Computed values

Mg2PdPt3Si4 (P-4m2) was studied in r2SCAN meta-GGA, where its intraband plasma frequency equals 5.08 eV, its Fermi-surface rms average of vF equals 6.10 ×10⁵ m/s, its resistivity–mean free path product (ρλ) equals 12.2 ×10⁻¹⁶ Ω m², its ħω_p,min equals 4.93 eV, its largest intraband plasma frequency equals 5.16 eV and its figure of merit ρλ along the optimal transport axis equals 11.4 ×10⁻¹⁶ Ω m².
Within r2SCAN meta-GGA, cubic RhGd (Pm-3m) is found to have an intraband plasma frequency of 3.89 eV, a Fermi-surface rms average of vF of 5.41 ×10⁵ m/s, a resistivity–mean free path product (ρλ) of 19.4 ×10⁻¹⁶ Ω m² and a spin polarization of the current of 21 %.
Sr2Cu3O2Se2 (I4/mmm) was studied in r2SCAN meta-GGA, where its intraband plasma frequency equals 1.26 eV, its Fermi-surface rms average of vF equals 2.11 ×10⁵ m/s, its resistivity–mean free path product (ρλ) equals 72.1 ×10⁻¹⁶ Ω m², its ħω_p,min equals 0.13 eV, its largest intraband plasma frequency equals 1.54 eV and its figure of merit ρλ along the optimal transport axis equals 48.3 ×10⁻¹⁶ Ω m².
rhombohedral CuCo8Sc3 (R3m) was studied in r2SCAN meta-GGA, where its intraband plasma frequency equals 3.24 eV, its Fermi-surface rms average of vF equals 2.41 ×10⁵ m/s, its resistivity–mean free path product (ρλ) equals 14.4 ×10⁻¹⁶ Ω m², its ħω_p,min equals 2.86 eV, its largest intraband plasma frequency equals 3.41 eV and its figure of merit ρλ along the optimal transport axis equals 13.0 ×10⁻¹⁶ Ω m².
orthorhombic RhNi3Fe2 (Cmmm) was studied in r2SCAN meta-GGA, where its intraband plasma frequency equals 5.30 eV, its Fermi-surface rms average of vF equals 4.44 ×10⁵ m/s, its resistivity–mean free path product (ρλ) equals 10.1 ×10⁻¹⁶ Ω m², its ħω_p,min equals 4.90 eV, its largest intraband plasma frequency equals 5.75 eV and its figure of merit ρλ along the optimal transport axis equals 8.27 ×10⁻¹⁶ Ω m².
trigonal IrLaBaO6 (P312) was studied in r2SCAN meta-GGA, where its intraband plasma frequency equals 0.89 eV, its Fermi-surface rms average of vF equals 0.99 ×10⁵ m/s, its resistivity–mean free path product (ρλ) equals 65.2 ×10⁻¹⁶ Ω m², its ħω_p,min equals 0.69 eV, its largest intraband plasma frequency equals 1.21 eV and its figure of merit ρλ along the optimal transport axis equals 36.0 ×10⁻¹⁶ Ω m².
Ba3Pt2Ga2 (Immm) was studied in r2SCAN meta-GGA, where its intraband plasma frequency equals 2.83 eV, its Fermi-surface rms average of vF equals 4.03 ×10⁵ m/s, its resistivity–mean free path product (ρλ) equals 29.3 ×10⁻¹⁶ Ω m², its ħω_p,min equals 1.82 eV, its largest intraband plasma frequency equals 4.02 eV and its figure of merit ρλ along the optimal transport axis equals 16.6 ×10⁻¹⁶ Ω m².
Within r2SCAN meta-GGA, tetragonal AlIn2Zr (P4/mmm) is found to have an intraband plasma frequency of 5.68 eV, a Fermi-surface rms average of vF of 7.34 ×10⁵ m/s, a resistivity–mean free path product (ρλ) of 12.6 ×10⁻¹⁶ Ω m², a ħω_p,min of 5.23 eV, a largest intraband plasma frequency of 5.89 eV and a figure of merit ρλ along the optimal transport axis of 12.6 ×10⁻¹⁶ Ω m².